DFT results

formula	symmetry	system	theory	remark	E_vac − E_VBM [eV]
Na2CdTiO4 (100) surface	I-4, No. 82	5.1 Å film	DFT (LDA)	-	5.29
ordered Ba0.8Ca0.2Te (11-20) surface	R-3m, No. 166	4.8 Å film	DFT-r2SCAN	-	4.62
ordered In0.5Ga0.5P (11-20) surface	R-3m, No. 166	8.0 Å film	DFT-HSE06	-	5.33
CuBiS2 (010) surface	Fdd2, No. 43	9.7 Å film	HSEsol	doubtful: the cells may differ in a second way, such as a distortion that only some of them made, so their differences needn't come from the stated change	5.33